Simulation summary

Within PBE, Cs2Cu2HfTe4 (P42/mcm) is found to have a net magnetic moment μ of 0.00 μB per atom. HfMn6Ga6 (Amm2) was studied in r²SCAN, where its net magnetic moment μ equals 0.00 μB per atom. BiOF (bismuthyl fluoride) (P4/mmm) was studied in PBE, where its net magnetic moment μ equals 0.00 μB per atom. Al4CO4 (aluminium tetraoxycarbide) (Cmc21) was studied in r²SCAN, where its net magnetic moment μ equals 0.00 μB per atom. Within r²SCAN+U+rVV10, TiCl3 (Cmmm) is found to have a net magnetic moment μ of 0.00 μB per atom. Mn2Br3Cl (P-3m1) was studied in PBE, where its net magnetic moment μ equals 0.83 μB per atom. Within r²SCAN, ThNCl (thorium nitride chloride) (P4/nmm) is found to have a net magnetic moment μ of 0.00 μB per atom. fluorite-type cobaltous fluoride was studied in r²SCAN+rVV10, where its net magnetic moment μ equals 0.00 μB per atom. TlCdF3 (I4/mcm) was studied in r²SCAN+rVV10, where its net magnetic moment μ equals 0.00 μB per atom. Within r²SCAN, Na6UMg2P (Pmmn) (remark: the magnetic order is undecided) is found to have a net magnetic moment μ of 0.30 μB per atom. Within r²SCAN+rVV10, ReSeS (rhenium selenide sulfide) (F-43m) is found to have a net magnetic moment μ of 0.00 μB per atom. Within PBE0, KIF4 (potassium tetrafluoroiodate(III)) (P2/c) is found to have a net magnetic moment μ of 0.00 μB per atom. Within PBEsol, Ni4BeAl2Si3 (P3m1) is found to have a net magnetic moment μ of 0.00 μB per atom. CaFe2O4-type NaCrTiO4 was studied in r²SCAN+U, where its net magnetic moment μ equals 0.00 μB per atom. Within HSE06, Na3PS4 (sodium tetrathiophosphate) (P-43m) is found to have a net magnetic moment μ of 0.00 μB per atom. Within r²SCAN, Li2Ni3RuO8 (R-3) (remark: the magnetic order is undecided) is found to have a net magnetic moment μ of 0.14 μB per atom. Within r²SCAN, K3AlZrBr10 (P1) is found to have a net magnetic moment μ of 0.00 μB per atom. CsVF6 (cesium hexafluorovanadate(V)) (R-3) was studied in r²SCAN, where its net magnetic moment μ equals 0.00 μB per atom. Within r²SCAN, Hf3Ga2 (P4/mbm) is found to have a net magnetic moment μ of 0.11 μB per atom. Within r²SCAN, Li5AuO4 (Fddd) is found to have a net magnetic moment μ of 0.00 μB per atom. BiMg2AlO6 (C2) was studied in r²SCAN, where its net magnetic moment μ equals 0.00 μB per atom. Within HSE06, CsLiI2 (P4/nmm) is found to have a net magnetic moment μ of 0.00 μB per atom. Within r²SCAN, CrMo3N4 (Pm) is found to have a net magnetic moment μ of 0.00 μB per atom. Within r²SCAN, Sr2Fe3O6Cl (Fmm2) is found to have a net magnetic moment μ of 0.00 μB per atom.